Simulation summary

(100)-oriented Ag4BaSb2 surface [#136], film thickness 4.2 Å by HISS → average DOS within approximately ±0.2 eV of the Fermi level 0.199 states/eV per atom
GaEu [#12] by DFT (r2SCAN) → average DOS within approximately ±0.2 eV of the Fermi level 1.024 states/eV per atom, spin polarisation near the Fermi level 58.33 %, highest spin magnetic moment among all atomic sites 6.513 μ_B
RuIrCuAl [P4mm], (110) surface, 8.1 Å film by DFT (LDA) → average DOS within approximately ±0.2 eV of the Fermi level 0.838 states/eV per atom
Zn2ZrMg, (110) film, ~9 Å thick, outermost Mg replaced by In by hybrid DFT (HSE06) → average DOS within approximately ±0.2 eV of the Fermi level 0.466 states/eV per atom
LaRhPdSbAs [P4/nmm], (100) surface, 17.9 Å film by hybrid DFT (HSE06) → average DOS within approximately ±0.2 eV of the Fermi level 0.400 states/eV per atom
(11-20)-oriented GaZnMn4C2 surface [#187], film thickness 7.1 Å by DFT-PBEsol → average DOS within approximately ±0.2 eV of the Fermi level 0.591 states/eV per atom, spin polarisation near the Fermi level -11.75 %, highest spin magnetic moment among all atomic sites 2.358 μ_B
(110)-oriented Co5Mn surface [#123], film thickness 10.3 Å by hybrid DFT (HSE06) (remark: doubtful) → average DOS within approximately ±0.2 eV of the Fermi level 0.283 states/eV per atom
Cr2GaC [R-3m] by DFT (LDA) → average DOS within approximately ±0.2 eV of the Fermi level 1.115 states/eV per atom, ⟨vF⟩ 2.228 10⁵ m/s, spin polarisation near the Fermi level -3.25 %, highest spin magnetic moment among all atomic sites 0.502 μ_B
RhCa3Sr [#2] by DFT-PBEsol → average DOS within approximately ±0.2 eV of the Fermi level 0.653 states/eV per atom, Voigt–Reuss–Hill shear modulus 11.84 GPa, VRH-averaged elastic modulus E 30.02 GPa, VRH Poisson's ratio 0.268, longitudinal sound velocity vl (polycrystalline) 3.520 km/s, transverse acoustic velocity vT in polycrystalline form 1.982 km/s
SnWS4 [#8] by rVV10 → average DOS within approximately ±0.2 eV of the Fermi level 0.348 states/eV per atom, Voigt–Reuss–Hill shear modulus 16.60 GPa, VRH-averaged elastic modulus E 42.78 GPa, VRH Poisson's ratio 0.288
(100)-oriented AlZnFe2 surface [#119], film thickness 3.6 Å by hybrid DFT (HSE06) → average DOS within approximately ±0.2 eV of the Fermi level 0.360 states/eV per atom, highest spin magnetic moment among all atomic sites 3.051 μ_B
PdPtSc2 [#225] by r2SCAN+SOC → average DOS within approximately ±0.2 eV of the Fermi level 0.574 states/eV per atom, ⟨vF⟩ 5.774 10⁵ m/s
InAgPdHf [#216] by r2SCAN+rVV10 → average DOS within approximately ±0.2 eV of the Fermi level 0.356 states/eV per atom, ⟨vF⟩ 5.740 10⁵ m/s
NpS [Fm-3m], (001) surface, 8.1 Å film by PBEsol+D4 → average DOS within approximately ±0.2 eV of the Fermi level 3.384 states/eV per atom, spin polarisation near the Fermi level 88.55 %, highest spin magnetic moment among all atomic sites 3.366 μ_B
PdCoLaP2 [#129] by DFT (r2SCAN) → average DOS within approximately ±0.2 eV of the Fermi level 0.384 states/eV per atom
(010)-oriented Ga2In4Sr3 surface [#12], film thickness 9.7 Å by DFT-PBEsol → average DOS within approximately ±0.2 eV of the Fermi level 0.659 states/eV per atom
(101)-oriented CoMgB surface [#129], film thickness 11.9 Å by DFT-PBEsol → average DOS within approximately ±0.2 eV of the Fermi level 0.436 states/eV per atom
(110)-oriented PdNb surface [#123], film thickness 7.9 Å by TASK → average DOS within approximately ±0.2 eV of the Fermi level 0.957 states/eV per atom
(100)-oriented AlZnCa surface [#44], film thickness 4.5 Å by DFT-PBEsol (remark: doubtful) → average DOS within approximately ±0.2 eV of the Fermi level 0.653 states/eV per atom
YRh4Ga2Al [R-3m] by HSE12s → average DOS within approximately ±0.2 eV of the Fermi level 0.203 states/eV per atom
(100)-oriented SnNi3Pt4 surface [#139], film thickness 3.9 Å by DFT-PBEsol → average DOS within approximately ±0.2 eV of the Fermi level 1.386 states/eV per atom, spin polarisation near the Fermi level -59.41 %, highest spin magnetic moment among all atomic sites 0.765 μ_B
(001)-oriented Ga3ZnLa surface [#11], film thickness 11.4 Å by hybrid DFT (HSE06) → average DOS within approximately ±0.2 eV of the Fermi level 0.316 states/eV per atom
TiRu2Si [Fm-3m], (110) surface, 18.9 Å film by hybrid DFT (HSE06) → average DOS within approximately ±0.2 eV of the Fermi level 0.155 states/eV per atom
Nb3Ti2N5 [#12] by DFT-PBEsol → average DOS within approximately ±0.2 eV of the Fermi level 0.439 states/eV per atom
(001)-oriented SnNi8As2 surface [#2], film thickness 12.0 Å by DFT (r2SCAN) → average DOS within approximately ±0.2 eV of the Fermi level 0.745 states/eV per atom
Nb2WMo2S10 [Cm], sheet, 2 layers by rVV10 → average DOS within approximately ±0.2 eV of the Fermi level 0.386 states/eV per atom
MgPt3 [Pm-3m], (111) surface, 11.3 Å film by SCAN+rVV10 → average DOS within approximately ±0.2 eV of the Fermi level 0.775 states/eV per atom
(100)-oriented MnKSb surface [#129], film thickness 9.1 Å by DFT-PBEsol (remark: not the ground state) → average DOS within approximately ±0.2 eV of the Fermi level 0.792 states/eV per atom, spin polarisation near the Fermi level 4.59 %, highest spin magnetic moment among all atomic sites 3.428 μ_B
(110)-oriented AuPd4Nb5 surface [#123], film thickness 7.9 Å by hybrid DFT (HSE06) → average DOS within approximately ±0.2 eV of the Fermi level 0.680 states/eV per atom
(100)-oriented Mn2GdSi2 surface [#139], film thickness 5.8 Å by hybrid DFT (HSE06) → average DOS within approximately ±0.2 eV of the Fermi level 0.403 states/eV per atom, spin polarisation near the Fermi level 28.39 %, highest spin magnetic moment among all atomic sites 7.223 μ_B
In3B2PAs4 [Imm2] by rev-vdW-DF2 → average DOS within approximately ±0.2 eV of the Fermi level 0.069 states/eV per atom
(101)-oriented Al4Y5La surface [#123], film thickness 10.5 Å by MGGAC (remark: doubtful) → average DOS within approximately ±0.2 eV of the Fermi level 0.701 states/eV per atom